Simulation summary

formula	symmetry	case	method	volume [Å³ per atom]
Sr-Ca-Ag-Zn compound Sr5CaAg4Zn2	C2/m, no. 12	external pressure of 2 GPa	HSE06	28
thallium indium bromide TlIn4Br5	Immm, no. 71	-	PET-MAD-S 1.6 (machine-learned potential)	36